Simulation summary

Compound  Symmetry  Case  Method  Nucleus-to-nucleus film thickness excluding hydrogen atoms [Å]  Minimum pair distance r_min (H atoms omitted) [Å]
(1 1 0)-oriented diamond cubic silicon surface  Fd3̄m, cubic  13.6 Å film, hydrogen-capped  GGA-PBE  11.55  2.353
(0 1 0)-oriented SiGe surface  Amm2, orthorhombic  13.9 Å film, hydrogen-capped  GGA-PBE  11.90  2.364
3C-SiC  F-43m  (110) surface, 6.1 Å film, hydrogen-capped  DFT-LDA  4.580  1.859
(1 0 0)-oriented SnSi surface  Pmma, orthorhombic  6.3 Å film, hydrogen-capped  GGA-PBE  4.328  2.357
(0001)-oriented SnGe surface  R3̄m, rhombohedral  7.2 Å film, hydrogen-capped  GGA-PBE  4.170  2.480
(0001)-oriented hexagonal-diamond germanium surface  P6₃/mmc, hexagonal  16.8 Å film, hydrogen-capped  GGA-PBE  14.12  2.476
(1 0 0)-oriented SnSi₂Ge₃ surface  I4̄m2, tetragonal  8.1 Å film, hydrogen-capped  GGA-PBEsol  6.216  2.388
(1 0 0)-oriented SnSi₃ surface  Pmn2₁, orthorhombic  10.1 Å film, hydrogen-capped  r2SCAN meta-GGA  8.266  2.341